Computed values

## tetragonal Cs2Ca2PAs [No. 99]
DFT (PBEsol) results
lattice constant a: 5.081 Å
lattice constant c: 8.055 Å
density: 3.609 g/cm³
mean distance to the nearest neighbour: 3.140 Å

## Y6As2SbBi3 [C2/m], at 4 GPa
DFT (r2SCAN) results
volume: 27 Å³/atom

## tetragonal BaCaMnO4 [No. 107]
DFT (PBEsol) results
magnetic moment: 0.0 μB/atom

## tetragonal Co4Pt5Cu [No. 123]
DFT (LDA) results
density of states within about 0.2 eV of the Fermi level: 1.044 states/eV per atom
spin polarisation near the Fermi level: -49.56 %
shear modulus (Hill average): 122.7 GPa
Young's modulus (Hill average): 319.1 GPa
elastic constant C11: 479.3 GPa
elastic constant C12: 134.6 GPa

## HfSeH2 [R3m]
vdW-DF2 results
remark: without LO-TO splitting
highest zone-center phonon: 1326 cm-1

## tetragonal MnPt3Ni4 [No. 123], -0.5% biaxial strain in the (001) plane
DFT (LDA) results
remark: not the ground state
magnetic moment: 0.3 μB/atom

## NaLi5Se6 [R32]
SevenNet-0 (machine-learned potential) results
remark: without LO-TO splitting
highest zone-center phonon: 261 cm-1

## Au3NbTe4 [Ima2]
revTPSS results
density of states within about 0.4 eV of the Fermi level: 0.481 states/eV per atom

## tetragonal La2Ir4GaGe3 [No. 115]
hybrid DFT (HSE06) results
density of states within about 0.2 eV of the Fermi level: 0.512 states/eV per atom

## orthorhombic BaIr2Ga5 [No. 71]
DFT (PBEsol) results
elastic Debye temperature: 241.2 K

## cubic trisilver arsenate [No. 218], -3% biaxial strain in the (001) plane
DFT (r2SCAN) results
density: 6.739 g/cm³
mean distance to the nearest neighbour: 1.932 Å
shortest distance from O to its first shell of neighbours: 1.709 Å
longest distance from O to its first shell of neighbours: 1.709 Å
strain normal to the (001) plane: 4.439 %
experiment: unstrained Ag3AsO4 (P-43n): density 6.657 g/cm³

## GaAl3N3Sb [P3m1]
r2SCAN+rVV10 results
lattice constant a: 3.098 Å
lattice constant c: 13.90 Å
density: 4.520 g/cm³
mean distance to the nearest neighbour: 2.008 Å